Calculated properties

We ran DFT-PBEsol on a neutral Al vacancy (4-fold site) in theta-Al2O3 in C2/m (30-atom cell, Al-rich) and found that its E<sub>form</sub> is 12.39 eV. When Vac<sub>Co</sub><sup>0</sup> in RhCoAl<sub>2</sub> in P4/mmm, tetragonal (32-atom simulation cell, with respect to the elemental phases) is calculated with DFT-PBE, the E<sub>form</sub> is 1.07 eV. When Vac<sub>W</sub><sup>0</sup> in NbWS<sub>3</sub>Se in P3m1, trigonal (24-atom simulation cell, with respect to the elemental phases) is calculated with PBE+D3(BJ), the E<sub>form</sub> is 5.23 eV. When Vac<sub>Sc</sub><sup>0</sup> (site 3 of 4) in Sc<sub>7</sub>Cl<sub>10</sub> (heptascandium decachloride) in C2/m, monoclinic (Cl-rich limit, 51-atom supercell) is calculated with DFT-PBEsol, the E<sub>form</sub> is -2.77 eV. We ran PBE+D3(BJ) on Vac<sub>Cd</sub><sup>0</sup> (site 5 of 6) in Cd<sub>6</sub>S<sub>3</sub>Se<sub>2</sub>Te in Cm, monoclinic (36-atom simulation cell, with respect to the elemental phases) (remark: doubtful: it includes the strain energy of another functional's geometry) and found that its E<sub>form</sub> is 2.84 eV. We ran PET-OMAD-S (machine-learned potential) on a neutral Re-on-W antisite in W3Re in Pm-3n (32-atom cell, Re-rich) and found that its E<sub>form</sub> is 0.13 eV. We ran MACE-MPA-0 (machine-learned potential) on He<sub>i</sub><sup>0</sup> in δ-molybdenum mononitride in P6<sub>3</sub>mc, hexagonal (N-rich limit, 32-atom supercell) and found that its E<sub>form</sub> is 0.64 eV. We ran r2SCAN+rVV10 on Mo<sub>i</sub><sup>0</sup> in WMo<sub>3</sub>S<sub>8</sub> in Pmm2, orthorhombic (24-atom simulation cell, with respect to the elemental phases) (remark: doubtful: it includes the strain energy of another functional's geometry) and found that its E<sub>form</sub> is 2.51 eV. When Se<sub>Sn</sub><sup>0</sup> (site 4 of 4) in Sn<sub>4</sub>S<sub>7</sub>Se in P1, triclinic (24-atom simulation cell, with respect to the elemental phases) is calculated with SevenNet-l3i5+D3(BJ) (machine-learned potential), the E<sub>form</sub> is 2.46 eV. We ran DFT-PBE on Si<sub>Co</sub><sup>0</sup> (next to 6 Co, 1 Ge and 6 Si) in Co<sub>4</sub>GeSi<sub>3</sub> in R3, rhombohedral (32-atom simulation cell, with respect to the elemental phases) (remark: doubtful: it includes the strain energy of another functional's geometry) and found that its E<sub>form</sub> is 3.62 eV. When a neutral As vacancy in Al2PAs in R3m (under +1.2% of biaxial strain in the (0001) plane ({111} on the underlying cubic axes), 28-atom cell, from the pure elements) is calculated with MACE-MPA-0 (machine-learned potential), the E<sub>form</sub> is 3.33 eV. We ran r2SCAN+SOC on H<sub>i</sub><sup>0</sup> in Ga<sub>2</sub>PSb in R3m, rhombohedral (28-atom simulation cell, with respect to the elemental phases) (remark: doubtful: it includes the strain energy of another functional's geometry) and found that its E<sub>form</sub> is 1.13 eV.